Computed values

amorphous In-Zn oxide (In:Zn = 1:1), O atom (neighbours Zn at 1.94 Å (which has 3 O), Zn at 2.00 Å (4 O), In at 2.21 Å (6 O), In at 2.25 Å (6 O); 2.89 Å from the defect) at an O vacancy holding two H (charge 0; as two H on metals; the missing O was bonded to 3 In; nearest metals In at 1.9 Å, In at 2.3 Å, In at 2.4 Å, Zn at 3.2 Å and Zn at 3.3 Å) by DFT (r2SCAN) (remark: not checked against measurements; a learned potential made the glass; includes a lasting rearrangement of the glass; with the core hole its sign may differ) -> initial-state O 1s binding-energy shift (relative to its element's mean in the defect-free film) -0.07 eV, initial-state O 1s binding-energy shift (relative to the same atom without the defect) -0.55 eV
amorphous mixed oxide of indium, gallium and zinc in the atomic proportions 5:1:6, O atom (bonded to 2 In and 3 Zn; to 2 In and 2 Zn without the defect; 3.99 Å from the defect) at an O vacancy (charge 0; the missing O was bonded to 1 In, 1 Ga and 2 Zn; nearest metals Ga at 1.4 Å, Zn at 1.6 Å, Zn at 1.7 Å, In at 2.7 Å and Zn at 3.3 Å) by DFT (r2SCAN) (remark: not checked against measurements; a learned potential made the glass; with the core hole its sign may differ) -> initial-state O 1s binding-energy shift (relative to its element's mean in the defect-free film) -0.10 eV, initial-state O 1s binding-energy shift (relative to the same atom without the defect) 0.01 eV
amorphous In-Ga-Zn oxide (In:Ga:Zn = 2:3:1), O atom (bonded to 2 In and 1 Ga; 3.17 Å from the defect) at interstitial H (charge -1; as H on metal; nearest metals Ga at 1.9 Å, Ga at 2.0 Å, In at 2.0 Å, Zn at 2.6 Å and In at 3.3 Å) by DFT (r2SCAN) (remark: not checked against measurements; a learned potential made the glass; usually not the lowest form at this charge; without the cell's charged background, about 0.2 eV higher per unit of positive charge; with the core hole its sign may differ) -> initial-state O 1s binding-energy shift (relative to its element's mean in the defect-free film) -0.38 eV, initial-state O 1s binding-energy shift (relative to the same atom without the defect) 0.02 eV
amorphous In-Zn-O with In:Zn = 1:2, O atom (bonded to 2 In and 2 Zn; 2.85 Å from the defect) at an O vacancy holding one H (charge -1; as H on metal; the missing O was bonded to 4 Zn; nearest metals Zn at 1.8 Å, Zn at 1.8 Å, Zn at 2.0 Å, Zn at 2.1 Å and Zn at 2.9 Å) by DFT (r2SCAN) (remark: not checked against measurements; a learned potential made the glass; it may ionize in a larger cell; metals trap two of the electrons, and in HSE06 such forms are almost never as stable as charge +1; without the cell's charged background, about 0.2 eV higher per unit of positive charge; with the core hole its sign may differ) -> initial-state O 1s binding-energy shift (relative to its element's mean in the defect-free film) 0.22 eV, initial-state O 1s binding-energy shift (relative to the same atom without the defect) 0.05 eV
amorphous In-Zn-O with In:Zn = 2:1, O atom (bonded to 3 In and 1 Zn; 3.62 Å from the defect) at an O vacancy holding two H (charge 0; as two H on metals; the missing O was bonded to 4 In; nearest metals In at 1.7 Å, In at 2.4 Å, In at 2.4 Å, In at 2.8 Å and Zn at 3.7 Å) by DFT (r2SCAN) (remark: not checked against measurements; a learned potential made the glass; includes a lasting rearrangement of the glass; with the core hole its sign may differ) -> initial-state O 1s binding-energy shift (relative to its element's mean in the defect-free film) 0.26 eV, initial-state O 1s binding-energy shift (relative to the same atom without the defect) 0.13 eV
amorphous mixed oxide of indium, gallium and zinc in the atomic proportions 1:2:1, O atom (bonded to 3 Ga; 3.69 Å from the defect) at interstitial H (charge -1; as a hydroxyl; nearest metals In at 2.6 Å, In at 2.6 Å, Ga at 2.7 Å, Ga at 2.8 Å and Ga at 3.0 Å) by DFT (r2SCAN) (remark: not checked against measurements; a learned potential made the glass; metals trap two of the electrons, and in HSE06 such forms are almost never as stable as charge +1; includes a lasting rearrangement of the glass; without the cell's charged background, about 0.2 eV higher per unit of positive charge; with the core hole its sign may differ) -> initial-state O 1s binding-energy shift (relative to its element's mean in the defect-free film) 0.44 eV, initial-state O 1s binding-energy shift (relative to the same atom without the defect) 0.69 eV
amorphous In-Ga-Zn oxide (In:Ga:Zn = 1:4:1), O atom (bonded to 1 In and 2 Ga; 3.68 Å from the defect) at an O vacancy (charge +2; the missing O was bonded to 2 In and 1 Ga; nearest metals In at 2.3 Å, Ga at 2.7 Å, In at 2.8 Å, Ga at 3.1 Å and Ga at 3.3 Å) by DFT (r2SCAN) (remark: not checked against measurements; a learned potential made the glass; without the cell's charged background, about 0.2 eV higher per unit of positive charge; with the core hole its sign may differ) -> initial-state O 1s binding-energy shift (relative to its element's mean in the defect-free film) -0.49 eV, initial-state O 1s binding-energy shift (relative to the same atom without the defect) -0.14 eV
amorphous In-Zn-O with In:Zn = 5:1, O atom (bonded to 3 In and 1 Zn; to 2 In and 1 Zn without the defect; 2.69 Å from the defect) at an O vacancy (charge +2; the missing O was bonded to 2 In and 1 Zn; nearest metals Zn at 2.3 Å, In at 2.5 Å, In at 2.9 Å, Zn at 3.2 Å and In at 3.2 Å) by DFT (r2SCAN) (remark: not checked against measurements; a learned potential made the glass; without the cell's charged background, about 0.2 eV higher per unit of positive charge; with the core hole its sign may differ) -> initial-state O 1s binding-energy shift (relative to its element's mean in the defect-free film) 0.23 eV, initial-state O 1s binding-energy shift (relative to the same atom without the defect) 0.41 eV